Calculated properties

r²SCAN+rVV10 predicts that Br6Pb4S (space group Imm2, no. 44) has an E_f of -0.96 eV/atom.